vdW-DF3-opt2 gives a substitutional Pb impurity at the Bi site in Bi1 Y1 Zr1 (I4/mmm, #139) (1 in every 10 substituted) (remark: doubtful: it includes the strain energy of another functional's geometry) an energy of substitution of 0.54 eV.
PET-OMAD-S (machine-learned potential) predicts that a substitutional Ta impurity at the Zr site in In9 Zr2 (P-3m1, #164) (1 in every 6 substituted) has an energy of substitution of 2.13 eV.
DFT (LDA) gives a substitutional Au impurity at the Pd site in Ni4 Pd1 V1 (F-43m, #216) (1 in every 4 substituted) (remark: doubtful: it includes the strain energy of another functional's geometry) an energy of substitution of 0.22 eV.
DFT (r2SCAN) predicts that a substitutional Sc impurity at the In site (site 1 of 2) in Al1 In1 N2 (Pmm2, #25) (1 in every 12 substituted) has an energy of substitution of -3.76 eV.
SevenNet-0 (machine-learned potential) gives a substitutional vanadium impurity at the Pt site in L12 Fe3Pt (1 in every 8 substituted) an energy of substitution of -0.50 eV.
r2SCAN+rVV10 predicts that a substitutional Pb impurity at the In site in Cu9 In2 Ti1 (R-3m, #166) (1 in every 8 substituted) (remark: doubtful) has an energy of substitution of 0.82 eV.
SCAN+rVV10 predicts that a substitutional Te impurity at the Se site (6-fold site) in O2 Se3 Y4 (C2/m, #12) (1 in every 9 substituted) (remark: doubtful: it includes the strain energy of another functional's geometry) has an energy of substitution of 1.68 eV.
SevenNet-l3i5 (machine-learned potential) predicts that a substitutional Hf impurity at the Nb site (14-fold site) in Mo1 Nb5 Ti2 (I4/mmm, #139) (1 in every 20 substituted) has an energy of substitution of 0.14 eV.
DFT (PBEsol) gives As substituting for Se (site 1 of 2) in Zn5SSe2Te2 (Cm) (1 in 6) an energy of substitution of 1.73 eV.
DFT (r2SCAN) predicts that As substituting for S (site 2 of 3) in AlPS3Se (P1) (1 in 18) has an energy of substitution of 1.95 eV.
r2SCAN+rVV10 gives a substitutional Ru impurity at the Co site in Co1 Nb2 Ni3 (P6_3/mmc, #194) (1 in every 6 substituted) (remark: doubtful: it includes the strain energy of another functional's geometry) an energy of substitution of -0.10 eV.
SG4 gives a substitutional Cd impurity at the In site in Hf2 In1 Pd3 (P-3m1, #164) (1 in every 6 substituted) (remark: doubtful: it includes the strain energy of another functional's geometry) an energy of substitution of 0.37 eV.
DFT (PBEsol) predicts that a substitutional Pb impurity at the Sb site in a sheet of Sb1 Sc1 Se3 (1 in every 4 substituted) has an energy of substitution of 0.02 eV.
DFT (r2SCAN) gives a substitutional Ge impurity at the C site in C1 Si2 (I4_1/amd, #141) (1 in every 10 substituted) an energy of substitution of 0.67 eV.
hybrid DFT (HSE06) predicts that H substituting for O (6-fold site) in CsNaTiO3 (Cmcm) (1 in 18) has an energy of substitution of 4.91 eV.
DFT (PBEsol) gives a substitutional Nb impurity at the W site in D019 WCo3 (P6_3/mmc, #194) (1 in every 6 substituted) an energy of substitution of -0.41 eV.
DFT (PBEsol) predicts that Fe substituting for Al (next to 6 Al, 3 Co, 4 Rh and 1 Ru) in RuRh2Co2Al5 (Cm) (1 in 15) (remark: doubtful: it relaxed to a cell whose proportions differ from the given one's by over 8%) has an energy of substitution of 1.91 eV.
SevenNet-l3i5 (machine-learned potential) gives a substitutional Ca impurity at the Mg site (11-fold site) in Ag2 Cu1 Mg4 (R-3m, #166) (1 in every 16 substituted) an energy of substitution of 0.20 eV.
AM05 predicts that Mo substituting for Ta (site 3 of 4) in TaW (P-1) (1 in 16) (remark: doubtful: it includes the strain energy of another functional's geometry) has an energy of substitution of -0.39 eV.
r2SCAN+SOC predicts that a substitutional Cd impurity at the Au site in Ag2 Au1 Sn1 (I-4m2, #119) (1 in every 8 substituted) (remark: doubtful: it includes the strain energy of another functional's geometry) has an energy of substitution of 0.49 eV.
MACE-MPA-0 (machine-learned potential) gives a substitutional C impurity at the N site (site 4 of 4) in N8 Nb1 Ta7 (C2, #5) (1 in every 24 substituted) an energy of substitution of 1.89 eV.
r2SCAN+rVV10 predicts that a substitutional Cu impurity at the Ru site in Ge1 P1 Ru2 Y1 (I4mm, #107) (1 in every 10 substituted) has an energy of substitution of 1.44 eV.
r2SCAN+rVV10 gives a substitutional Mn impurity at the Ta site in wolframite-type ScTaO4 (1 in every 8 substituted) an energy of substitution of 6.45 eV.
r2SCAN+SOC predicts that a substitutional Li impurity at the Cu site in Au1 Cu3 (P6_3/mmc, #194) (1 in every 18 substituted) (remark: doubtful: it includes the strain energy of another functional's geometry) has an energy of substitution of -0.61 eV.